DFT results

AuNa4IBrCl [No. 10], +0.8% [001] uniaxial strain
functional: PBE0
calculated band-gap energy: 3.50 eV